{"compound": "Sr-Au-Ga compound Sr3Au2Ga3", "space_group": "Cmcm", "method": "r²SCAN", "DOS at E_F [per eV per atom]": 0.73}
{"compound": "strontium rhodium arsenide (SrRh4As3)", "space_group": "P4/mmm", "method": "r²SCAN", "ε″ (interband, 3 eV)": 9.6, "ε″ (interband, 5 eV)": 8.8}
{"compound": "Li3Mn3TiO8", "space_group": "P-1", "method": "r2SCAN+U", "E above hull [meV per atom]": 66, "crystal density [g/cm³]": 4.03}
{"compound": "potassium manganese selenide (K6MnSe4)", "space_group": "P6_3mc", "method": "r2SCAN+rVV10", "G [GPa]": 10.7, "E [GPa]": 27.6, "Poisson ratio": 0.29, "crystal density [g/cm³]": 2.84, "K [GPa]": 22.0, "universal elastic anisotropy (A_U)": 0.22}
{"compound": "bismuth gold oxide (BiAuO3)", "space_group": "Pbcm", "method": "r²SCAN", "conduction-band effective mass along c [m_e]": 0.68, "electron effective mass along the b axis [m_e]": 0.77, "electron effective mass along the a axis [m_e]": 2.7}
{"compound": "MnAg2GeTe4", "space_group": "Pmn2_1", "method": "r2SCAN+rVV10", "theoretical rate of change of the minimum vertical gap with the natural logarithm of volume [eV]": -1.83, "volume dependence of the magnetic moment, ∂ln m/∂ln V": 0.12, "K [GPa]": 44.2}
{"compound": "sodium silver lead chloride (NaAgPb2Cl6)", "space_group": "R3", "method": "r2SCAN+rVV10 shifted to the HSE06 gap", "long-wavelength limit of the optical refractive index n_∞": 1.93, "optical permittivity ε_opt": 3.72, "n at 589 nm": 1.98, "Δn(λ → ∞)": 0.038, "birefringence (λ = 589 nm)": 0.043, "V-number": 25}
{"compound": "RbTiIBr4", "space_group": "C2/m", "method": "r2SCAN+rVV10", "⟨q_Bader⟩(Rb) [e]": 0.86, "⟨q_Bader⟩(Ti) [e]": 1.88, "⟨q_Bader⟩(I) [e]": -0.57, "⟨q_Bader⟩(Br) [e]": -0.54}
{"compound": "SnRhNiLaSb", "space_group": "P4/nmm", "method": "r²SCAN", "formation energy from the elements [eV/atom]": -0.7}
{"compound": "sodium lithium indium bromide (NaLiInBr3)", "space_group": "P2_1/m", "method": "HSE06", "theoretical E_gap [eV]": 3.7}
{"compound": "copper niobium sulfide (CuNb2S6)", "space_group": "C2/m", "method": "r2SCAN+rVV10", "interband ε_2 averaged over 800–2500 nm": 10}
{"compound": "Sc-Ni-Ru-Sn compound ScNiRuSn", "space_group": "F-43m", "method": "r²SCAN", "magnetic moment per atom [μB per atom]": 0.2}
{"compound": "KEuC2O6", "space_group": "C2/c", "method": "r²SCAN", "magnetisation μ_0M [T]": 0.52}
{"compound": "lithium indium protactinium telluride (LiIn2PaTe4)", "space_group": "P2/m", "method": "r2SCAN+rVV10", "first-neighbor distance r(Pa–Te) [angstrom]": 2.93, "first-neighbor distance r(Li–Te) [angstrom]": 3.01, "first-neighbor distance r(In–Te) [angstrom]": 3.28}
{"compound": "strontium yttrium plutonium oxide (SrYPuO6)", "space_group": "P-31c", "method": "r2SCAN+U", "E above hull [meV per atom]": 89, "crystal density [g/cm³]": 5.93}
{"compound": "C14H15N3OS", "space_group": "P21", "method": "r2SCAN+rVV10", "E above hull [meV per atom]": 205, "E_coh per atom [eV/atom]": 4.88, "crystal density [g/cm³]": 1.48}
{"compound": "Zr-Co compound Zr4Co", "space_group": "I4/m", "method": "r²SCAN", "first-neighbor distance r(Zr–Co) [angstrom]": 2.78}
{"compound": "WCoP", "space_group": "Pnma", "method": "r²SCAN", "zz component of the W electric-field-gradient tensor in its principal axis system [×10²¹ V/m²]": -20.4, "EFG asymmetry parameter η at the W site": 0.01, "zz component of the Co electric-field-gradient tensor in its principal axis system [×10²¹ V/m²]": -1.85, "EFG asymmetry parameter η at the Co site": 0.29, "magnitude of the Co quadrupole coupling constant [MHz]": 18.8, "highest NQR transition frequency for Co [MHz]": 3.99}
{"compound": "lithium silver chloride (LiAg3Cl6)", "space_group": "Cmmm", "method": "r²SCAN", "⟨q_Bader⟩(Li) [e]": 0.94, "⟨q_Bader⟩(Ag) [e]": 0.77, "⟨q_Bader⟩(Cl) [e]": -0.54}
{"compound": "Y-Co-Ag compound YCoAg", "space_group": "Cmcm", "method": "r²SCAN", "mean Bader atomic volume of yttrium [Å3]": 15.7, "mean Bader atomic volume of cobalt [Å3]": 18.7, "mean Bader atomic volume of silver [Å3]": 24.6}
{"compound": "Zn2Ge3O8", "space_group": "P4_332", "method": "r²SCAN", "stiffness matrix element C11 [GPa]": 215, "stiffness matrix element C12 [GPa]": 137, "stiffness matrix element C44 [GPa]": 93.7}
{"compound": "bismuth chromium titanium oxide (BiCr2TiO8)", "space_group": "Cmmm", "method": "r2SCAN+U", "ρλ along the worst axis [×10⁻¹⁶ Ω m²]": 268, "charge-current spin polarization P_j [%]": 100}
{"compound": "AuO", "space_group": "C2/m", "method": "r2SCAN+rVV10", "theoretical E_gap [eV]": 0.1}
{"compound": "potassium cadmium cobalt chloride (KCdCoCl5)", "space_group": "C2/c", "method": "r2SCAN+U+rVV10", "⟨q_Bader⟩(K) [e]": 0.88, "⟨q_Bader⟩(Cd) [e]": 1.24, "⟨q_Bader⟩(Co) [e]": 1.24, "⟨q_Bader⟩(Cl) [e]": -0.67}
{"compound": "barium terbium manganese oxide (BaTb2Mn2O7)", "space_group": "C2/m", "method": "r2SCAN+U", "first-neighbor distance r(Mn–O) [angstrom]": 1.96, "first-neighbor distance r(Tb–O) [angstrom]": 2.19, "first-neighbor distance r(Ba–O) [angstrom]": 2.68}
{"compound": "Zr-Co-Ir compound ZrCoIr2", "space_group": "P4/mmm", "method": "r²SCAN", "magnetic moment per atom [μB per atom]": 0.0}
{"compound": "fresnoite-type V3Rb2O8", "method": "HSE06", "theoretical E_gap [eV]": 3.0}
{"compound": "L12 AgPt3", "space_group": "Pm-3m", "method": "r²SCAN", "ħω_p (intraband, unscreened) [eV]": 6.56, "−ε_1/ε_2 at 633 nm": 1.0, "solar-weighted absorptance of an optically thick sample [%]": 23, "luminous transmittance T_lum for a 10 nm thin film [%]": 21, "interband ε_2 averaged over 800–2500 nm": 58}
{"compound": "scandium platinum aluminum germanide (Sc2Pt2Al3Ge)", "space_group": "Cm", "method": "r²SCAN", "4s orbital population per Ge atom (occupied states)": 1.3, "germanium 4s band centre (filled states only, Fermi level at zero) [eV]": -9.44, "4p orbital population per Ge atom (occupied states)": 3.0, "germanium 4p band centre (filled states only, Fermi level at zero) [eV]": -3.93}
{"compound": "NbSiAs", "space_group": "P4/nmm", "method": "r²SCAN", "⟨q_Bader⟩(Nb) [e]": 1.16, "⟨q_Bader⟩(Si) [e]": -0.40, "⟨q_Bader⟩(As) [e]": -0.77}
{"compound": "Ba-Tl compound BaTl3", "space_group": "Cmcm", "method": "r²SCAN", "stiffness matrix element C44 [GPa]": 14.6, "stiffness matrix element C55 [GPa]": 12.5, "stiffness matrix element C66 [GPa]": 15.0}
{"compound": "iron nickel silicide (FeNiSi2)", "space_group": "Cm", "method": "r²SCAN", "remark": "metallic, and in good metals electrons carry most of the heat", "B/G ratio": 1.82, "compressional wave velocity [km/s]": 7.43, "transverse sound velocity [km/s]": 4.19, "average sound speed v_avg [km/s]": 4.66, "T_D [K]": 626, "κ_L,min [W/(m K)]": 1.8}